When CH3|Ge2Si1|H at −0.48% strain with 6×10¹² electrons per cm² is calculated with LDA (rigid bands), the gate voltage is 1.95 V and the capacitance-equivalent thickness is 1.89 nm.